Q: What does PET-MAD-S 1.6 (machine-learned potential) give for SnBi2Se4 [Cmme]?
A: The vt (polycrystal) is 1.881 km/s and the Debye temperature from elastic constants is 202.5 K.

Task: estimate the r2SCAN meta-GGA result for SiSn [I2_12_12_1].
Answer: vt (polycrystal) 3.030 km/s and Debye temperature from elastic constants 333.8 K

Q: What does DFT (PBEsol) give for BiFeO3 [R3c] (5 GPa)?
A: The vt (polycrystal) is 2.236 km/s and the Debye temperature from elastic constants is 330.8 K.

Task: estimate the MACE-MPA-0 (machine-learned potential) result for InAl3O6 [R32] (R3 order with 38% unlike pairs).
Answer: vt (polycrystal) 4.656 km/s and Debye temperature from elastic constants 722.8 K

Task: estimate the DFT (PBEsol) result for ScAl5N6 [C2/m].
Answer: vt (polycrystal) 6.850 km/s and Debye temperature from elastic constants 1089 K

Task: estimate the r2SCAN meta-GGA result for Ga5AlN6 [R3].
Answer: vt (polycrystal) 4.540 km/s and Debye temperature from elastic constants 670.8 K

Q: What does SevenNet-l3i5 (machine-learned potential) give for Cu2GeSe3 [Cm]?
A: The vt (polycrystal) is 1.678 km/s and the Debye temperature from elastic constants is 199.9 K.
Measurements on Cu2GeSe3 (Imm2) find a transverse speed of sound of 2.41 km/s (298 K, ultrasonic). Measurements on Cu2GeSe3 (tetragonal) find a Debye temperature of 168 K (300 K).

Q: What does PET-OMat-S (machine-learned potential) give for Ta6CN2 [P-31m] (P-31m configuration, 33% heteroatomic pairs)?
A: The vt (polycrystal) is 2.845 km/s and the Debye temperature from elastic constants is 396.5 K.

Task: estimate the PET-OMAD-S (machine-learned potential) result for zinc-blende AlP [F-43m].
Answer: vt (polycrystal) 4.271 km/s and Debye temperature from elastic constants 517.9 K
In experiments on it, the Debye temperature is 687 K (300 K).

Task: estimate the PET-MAD-S 1.6 (machine-learned potential) result for TaNbC2 [P-3m1].
Answer: vt (polycrystal) 3.425 km/s and Debye temperature from elastic constants 506.9 K

Task: estimate the MACE-MPA-0+D3(BJ) (machine-learned potential) result for NaLiY2S4 [P1] (P1-ordered).
Answer: vt (polycrystal) 3.300 km/s and Debye temperature from elastic constants 397.0 K

Q: What does DFT (PBEsol) give for Ba2FeNbO6 [P4/mmm]?
A: The vt (polycrystal) is 3.707 km/s and the Debye temperature from elastic constants is 518.1 K.

Task: estimate the PET-OMAD-S (machine-learned potential) result for TaNbP2 [Pc] (Pc configuration, 38% heteroatomic pairs).
Answer: vt (polycrystal) 3.339 km/s and Debye temperature from elastic constants 443.9 K

Q: What does DFT (PBE) give for MgGeAs2 [Pna21]?
A: The vt (polycrystal) is 2.489 km/s and the Debye temperature from elastic constants is 280.7 K.

Task: estimate the DFT (PBE) result for NaNbO3 [Pm-3m].
Answer: vt (polycrystal) 4.893 km/s and Debye temperature from elastic constants 696.7 K

Task: estimate the DFT (PBEsol) result for wurtzite InP [P6_3mc].
Answer: vt (polycrystal) 2.588 km/s and Debye temperature from elastic constants 292.6 K
Measurements on InP (F-43m) find a transverse speed of sound of 3.1 km/s and a Debye temperature of 321 K.